Calculated properties

trigonal sodium lead molybdenum fluoride NaPbMoF₆ in P3̄1c, #163 / r²SCAN with spin–orbit coupling / spin-only magnetisation: 0.24 T
monoclinic strontium calcium copper fluoride SrCaCuF₆ in C2/c, #15 / r²SCAN+U / on-site magnetic moment m_Cu: 0.82 μ_B
orthorhombic Ca₂IrCu intermetallic in Amm2, #38 / r2SCAN meta-GGA / volume-normalized absorption cross section of a small nanosphere in water (400–700 nm): 19 μm²/μm³ / volume-normalized absorption cross section of a small nanosphere in water (700–1350 nm): 6.8 μm²/μm³
C16H18BrNO4 in P21 / r2SCAN meta-GGA / Eg (r2SCAN, no SOC): 2.49 eV
orthorhombic C₁₄H₁₄MnN₄O₄ in Iba2, #45 / r²SCAN+rVV10 / minimum N–H interatomic distance: 1.01 Å / minimum C–H interatomic distance: 1.08 Å / minimum C–O interatomic distance: 1.26 Å / minimum C–N interatomic distance: 1.34 Å / shortest C–C bond length: 1.38 Å / minimum O–N interatomic distance: 1.38 Å
orthorhombic Hf₃Co₂Ga₃ intermetallic in Cmcm, #63 / r2SCAN meta-GGA / density of states at the Fermi energy including spin-orbit interaction: 0.53 per eV per atom
trigonal Na₂PdTeO₆ in P3̄1c, #163 / r2SCAN meta-GGA / electron effective mass: 2.60 m₀
trigonal Ce₂AmBi₃ intermetallic in P3̄m1, #164 / r²SCAN+rVV10 / average QTAIM charge of Ce: 1.52 e / average QTAIM charge of Am: 1.29 e / average QTAIM charge of Bi: -1.44 e
tetragonal Ti₂Ni₂AlBi intermetallic in I4̄2d, #122 / r²SCAN shifted to the HSE06 gap / n(0): 4.77 / electronic dielectric constant: 22.8 / refractive index n (λ = 589 nm): 4.57 / long-wavelength Δn: 0.033 / birefringence at 589 nm: 0.598 / direct optical absorption onset E_onset at 1 μm⁻¹: 1.00 eV
monoclinic C₁₀H₁₃NO in P2₁, #4 / r²SCAN+rVV10 / E_form: -0.18 eV atom⁻¹
tetragonal copper gallium selenide CuGa₅Se₈ in P4̄2m, #111 / r2SCAN meta-GGA / mean Bader basin volume V_Bader of Cu: 15.3 Å³ / mean Bader basin volume V_Bader of Ga: 14.8 Å³ / mean Bader basin volume V_Bader of Se: 30.7 Å³
Na2VOF4 in C2/c / r²SCAN+U / effective electron mass at 6° to the ab-plane normal: 36 m₀
triclinic C₂₆H₂₂MnN₁₂ in P1̄, #2 / r²SCAN+rVV10 / energy separation to the next valence band of the same spin: 0.16 eV / absolute energy difference between the majority- and minority-spin VBMs: 1.39 eV
orthorhombic YCuAl₂ intermetallic in Cmcm, #63 / r2SCAN meta-GGA / maximum ρλ over the transport axes: 17.3 ×10⁻¹⁶ Ω m²
monoclinic silver lead chloride AgPb₅Cl₁₂ in C2/m, #12 / HSE06 hybrid DFT / calculated band gap: 1.50 eV
monoclinic MgAg₄Zn₂Ga₂ intermetallic in C2/m, #12 / r2SCAN meta-GGA / shortest Zn–Zn bond length: 2.67 Å / shortest Ga–Ga bond length: 2.68 Å / minimum Ag–Zn interatomic distance: 2.77 Å / minimum Mg–Ag interatomic distance: 2.83 Å